First-principles data

When Y3Ge2 (space group P4/mbm) is calculated with r2SCAN, the volume is 24.5 Å³/atom.
When ZrMnZn3Cu (space group R3m, no. 160) is calculated with LDA, the volume is 13.5 Å³/atom.